Y4As2PSb (Cmmm) was studied in DFT-PBEsol, where its E$_{form}$ equals -1.5 eV per atom.

the (11$\bar{2}$0) ordered PbSe$_{0.4}$Te$_{0.6}$ surface (R$\bar{3}$m) (6.7 Å slab) was studied in hybrid DFT (HSE06), where its calculated energy band gap equals 0.5 eV.

Within BLYP, Mg$_5$La$_4$Y intermetallic (P4/mmm) is found to have a density of electronic states g(E) within roughly 0.2 eV on either side of the Fermi level of 1.079 states/eV per atom.

Within DFT-PBEsol, the (100) Ca$_4$BiTe$_2$I surface (I4/mmm) (12.7 Å slab) is found to have an E$_{vac}$ − E$_{VBM}$ of 4.1 eV.

Zr-site Y in dizirconium silicide (I4/mcm) (25% Y-doped) was studied in DFT (r2SCAN), where its density of electronic states g(E) within roughly 0.4 eV on either side of the Fermi level equals 0.844 states/eV per atom.

the (100) Ag$_3$AsSe$_4$ surface (Pmn2$_1$) (11.9 Å slab) was studied in DFT-PBEsol, where its surface energy σ equals 0.3 J m⁻².

Cr substituting for V in B2 VRu (Pm-3m) (12.5% Cr) was studied in optB86b-vdW, where its density of electronic states g(E) within roughly 0.4 eV on either side of the Fermi level equals 1.464 states/eV per atom, its degree of spin polarisation around E$_F$ equals 18.65 %, its total spin moment per cell equals 4.477 Bohr magnetons and its max. atomic spin moment m$_s$ equals 2.418 Bohr magnetons.

Cd$_4$Sn$_3$GeAs$_8$ (I$\bar{4}$m2) was studied in PET-OMAD-S (machine-learned potential), where its B$_0$ equals 55 GPa.

A neutral vacant Pd site (site 1 of 4) in MgFe$_2$Pd$_9$ intermetallic (P4/mmm) (relative to the pure elements, supercell of 48 atoms) was studied in DFT-PBEsol, where its E$_f$ equals 1.5 eV.

the (111) L12 NbRh$_3$ surface (6.7 Å slab) was studied in HSE12+SOC (remark: doubtful: it includes the strain energy of another functional's geometry), where its surface energy σ equals 2.8 J m⁻².

Y2SnTe4 (C2/m) was studied in rev-vdW-DF2, where its electron effective mass m* equals 0.28 m0.

the (010) sodium nickel oxide surface (P2$_1$/c) (9.0 Å slab) was studied in PBEsol+DMFT, where its largest screened d-shell local moment in the paramagnetic phase equals 1.806 Bohr magnetons and its maximum short-time (τ = 0) d-shell moment equals 1.874 Bohr magnetons.